First-principles data

Crystal & Space group & Case & Theory & Remark & Energy relative to the P-3m1 structure [meV/atom] \\
\hline
H2 Ni1 O2 & P$\bar{3}$m1, trigonal & initially C2/m & DFT-LDA & doubtful: it includes the strain energy of another functional's geometry & -0.02 \\
wurtzite CuI & P6$_{3}$mc, hexagonal & - & LDA (VWN) & doubtful: it includes the strain energy of another functional's geometry & 6.44 \\
SnSi2 & Fm-3m & - & GFN1-xTB (tight binding) & - & 719.4 \\
La2 O3 & P6/mmm, hexagonal & starting from the P321 structure & MACE-MPA-0 (machine-learned potential) & - & 239.0 \\
Cd1 Mn1 Te2 & P4/mmm, tetragonal & - & PET-OMat-S (machine-learned potential) & not the ground state & 30.66 \\
Sc1 Se1 & F$\bar{4}$3m, cubic & - & DFT-LDA & doubtful: it includes the strain energy of another functional's geometry & 269.2 \\
zinc blende Si$_{0.5}$Ge$_{0.5}$ & F$\bar{4}$3m, cubic & - & PW91 & doubtful: it includes the strain energy of another functional's geometry & -3.98 \\
Na2 Ni1 O2 & Immm, orthorhombic & - & DFT (PBEsol) & - & -305.5 \\
Cd2SeTe & P-4m2 & - & DFT (PBE) & - & -108.8 \\
HgZnSe2 & P-4m2 & - & rev-vdW-DF2 & - & -131.3 \\
Sb1 Te1 & Fm$\bar{3}$m, cubic & - & DFT (PBE) & doubtful: it includes the strain energy of another functional's geometry & 117.3 \\
F6 Li2 Mn1 & P$\bar{3}$1m, trigonal & - & CHGNet 0.3.0 (machine-learned potential) & - & -9.30 \\
Bi1 Te1 & R$\bar{3}$m, rhombohedral & - & DFT-LDA & doubtful: it includes the strain energy of another functional's geometry & 92.17 \\
BiSe & F-43m & - & PET-OMAD-S (machine-learned potential) & doubtful: it includes the strain energy of another functional's geometry & 480.9 \\
O3 Y2 & P6/mmm, hexagonal & starting from the P321 structure & DFT (PBEsol) & - & 174.3 \\
Cd1 H2 O2 & P3m1, trigonal & - & PBE+D3(BJ) & - & 184.1 \\
ordered Ta$_{0.5}$Nb$_{0.5}$C & R$\bar{3}$m, rhombohedral & - & AM05 & doubtful: it includes the strain energy of another functional's geometry & -2.22 \\
ordered Sc$_{0.5}$Al$_{0.5}$N & Pna2$_{1}$, orthorhombic & - & TPSS & doubtful: it includes the strain energy of another functional's geometry & 39.42 \\
Li1 S2 Sb1 & P4/mmm, tetragonal & - & DFT (PBE) & doubtful: it includes the strain energy of another functional's geometry & -8.75 \\
ordered Si$_{0.5}$Sn$_{0.5}$ & Pm$\bar{3}$m, cubic & - & GFN1-xTB (tight binding) & - & -68.64 \\